Tl$_3$PbMn$_2$Cl$_9$ [P$\bar{3}$m1, #164] / r2SCAN+U+rVV10 / m$_e$* (DOS) 1.6 m_e / effective density of states in the conduction band at 300 K 5.3e+19 cm^-3 / energy offset of the next same-spin conduction band 0.00 eV / hole effective mass 2.7 m_e / hole density-of-states effective mass 4.5 m_e / N$_v$ at 300 K 2.4e+20 cm^-3
K$_3$NaAg$_2$Sb$_2$ [Pm, #6] / r2SCAN+rVV10 / 3p orbital population per K atom (occupied states) 6.0 / K 3p-band center vs. VBM (occupied states) -14.45 eV / 4d orbital population per Ag atom (occupied states) 9.9 / Ag 4d-band center vs. VBM (occupied states) -4.00 eV / 5s orbital population per Sb atom (occupied states) 1.7 / Sb 5s-band center vs. VBM (occupied states) -8.25 eV
NbWIr$_2$ [Pmmm, #47] / r2SCAN / reflectance at a wavelength of 450 nm 58 % / reflectance at a wavelength of 550 nm 58 % / reflectance at a wavelength of 633 nm 54 % / reflectance at a wavelength of 650 nm 53 %
SnRuIrO$_6$ [P4$_2$nm, #102] / r2SCAN / 5d orbital population per Ir atom (occupied states) 6.7 / Ir 5d-band center vs. VBM (occupied states) -3.59 eV / 2p orbital population per O atom (occupied states) 4.9 / O 2p-band center vs. VBM (occupied states) -4.77 eV